Calculated properties

| crystal | symmetry | case | method | ionization energy [eV] |
|---|---|---|---|---|
| monoclinic KLiYF5 (potassium lithium yttrium fluoride) | P21/c | (010) slab, F-terminated, with K, F, F and F beneath, from the bulk band edges | HSE | 9.41 |
| TcSbO2F8 | P21/c | (010) surface, ending in half a plane of O2F2 over Tc, 2 F, F, 2 F, SbOF2, SbOF2, 2 F, F, 2 F, Tc, O2F2 and Tc, from the bulk band edges | HSE | 10.56 |